First-principles data

We ran r2SCAN+U on tetragonal MoO2 and found that its density ρ is 6.13 g/cc and its density of states at the Fermi level is 0.096 per eV per atom. When MoO2 (P21/c) is measured, the density is 6470 kg/m³ (298 K).
We ran r2SCAN's bands fitted to HSE06's (with spin-orbit coupling) on CdAs2 in P41212 (temperature: 300, bands: hse06, doping: 20) and found that its signed HSE06+SOC energy gap of the underlying bands (negative = overlap) is 1.51 eV.
We ran PBEsol on the (331) surface plane of TlS in Fm-3m, no. 225 and found that its surface energy per unit area is 0.27 J/m².
We ran r2SCAN+U on Mn3Ta2O8 in C2/c and found that its maximum atomic magnetic moment μ_max is 4.23 μB, its magnetization is 0.00 T and its energy advantage of parallel spin alignment over the best alternative arrangement is -29 meV per magnetic atom.
We ran r2SCAN+rVV10 on La2Te3 in Pnma, no. 62 and found that its mean atomic volume is 34.2 A^3/atom.
We ran r2SCAN on Sc2TcCu in Fm-3m (spin-orbit: if heavy) and found that its r2SCAN resistivity of a square wire of width 8 nm at 300 K, including any spin-orbit correction is 23.2 uOhm cm.
We ran r2SCAN on ordered K0.5Na0.5SbO3 in R-3, no. 148 and found that its mean atomic volume is 14.2 A^3/atom.
When cubic KOsO3 is calculated with r2SCAN, the enthalpy of formation is -1.44 eV/atom.
We ran r2SCAN on Ti2Nb2In in R-3m, no. 166 and found that its maximum atomic magnetic moment μ_max is 0.70 μB, its magnetization is 0.00 T, its magnitude of the spin polarization at the Fermi level is 0.00 % and its energy advantage of parallel spin alignment over the best alternative arrangement is -10 meV per magnetic atom.
We ran r2SCAN on CaPt3O6 in C2/m and found that its κ_lat along the a axis at 300 K from the phonon Boltzmann equation in r2SCAN is 23.07 W m⁻¹ K⁻¹, its lattice thermal conductivity along the b axis at 300 K (BTE, r2SCAN) is 27.61 W m⁻¹ K⁻¹, its c-axis lattice thermal conductivity at 300 K from the Boltzmann transport equation with r2SCAN is 10.00 W m⁻¹ K⁻¹, its thermal-conductivity-weighted median phonon mean free path at 300 K from r2SCAN BTE calculations is 72.2 nm, its average lattice thermal conductivity κ_L at 300 K without isotope scattering (Boltzmann transport equation, r2SCAN) is 19.18 W m⁻¹ K⁻¹ and its Γ_4ph/Γ_total of heat-carrying phonons at 300 K (r2SCAN, BTE) is 5.0 %.
We ran r2SCAN on LuSc3Mo4C8 in P-3m1, no. 164 and found that its enthalpy of formation is -0.42 eV/atom.
When CaGaB3O7 in Cmme is calculated with r2SCAN, the incompressibility is 193 GPa.
When Y2Ir3Si in R-3m, no. 166 is calculated with r2SCAN+rVV10, the elastic shear modulus is 79 GPa and the E is 209 GPa.
We ran r2SCAN on Ag2NiO3 in Cm, no. 8 and found that its mean atomic volume is 11.9 A^3/atom.
We ran r2SCAN+rVV10 on Ca2CdBi2 in Cmc21, no. 36 and found that its net magnetic moment μ is 0.00 μB per atom.
We ran r2SCAN on Dy2MgCu2 in P4/mbm, no. 127 and found that its density ρ is 7.49 g/cc, its E_hull (compound itself excluded from the hull) is -19 meV per atom and its density of states at the Fermi level is 0.90 per eV per atom.